Computed values

r2SCAN with hybrid band edges run on SmTaO4 on top of GaN (remark: a learned potential made the glass; this method failed a lab check: barrier for electrons; 4f levels left out) finished: conduction band offset (CBO, SmTaO4 relative to GaN) = 1.673 eV
r2SCAN with HSE06 band edges run on Re2P/4H-SiC(000-1) Schottky contact (remark: this method failed its lab check) finished: n-type Schottky barrier height = 1.62 eV, p-type Schottky barrier height = 1.52 eV
r2SCAN+rVV10 with HSE06 band edges run on Pd(111)/MgO(110) (rock salt type) interface finished: n-type Schottky barrier height = 3.53 eV
r2SCAN+rVV10 with HSE06 band edges run on Pm-3m Ni3Si(110) on R-3m CuGaO2(01-12) (remark: this method failed a lab check: a barrier's change between two metals on one substrate) finished: n-type Schottky barrier height = 0.86 eV, p-type Schottky barrier height = 1.58 eV
r2SCAN+rVV10 with HSE06 band edges run on Fm-3m GdSb(100) on I4/mmm OsAl2(001) (remark: this method failed a lab check: a barrier's change between two metals on one substrate; 4f levels left out) finished: n-type Schottky barrier height = 0.32 eV, p-type Schottky barrier height = 0.72 eV
r2SCAN with HSE06 band edges run on Hf2Pd on 6H-SiC(000-1) (remark: this method failed its lab check) finished: n-type Schottky barrier height = 0.83 eV, p-type Schottky barrier height = 2.08 eV
r2SCAN+rVV10 with HSE06 band edges run on ScSb(100) on Sr3Ti2O7(001) (remark: this method failed a lab check: a barrier's change between two metals on one substrate) finished: n-type Schottky barrier height = 0.24 eV, p-type Schottky barrier height = 3.21 eV
r2SCAN+rVV10 with HSE06 band edges run on Ta(110)/YF3(111) (β-YF3 type) interface finished: n-type Schottky barrier height = 3.48 eV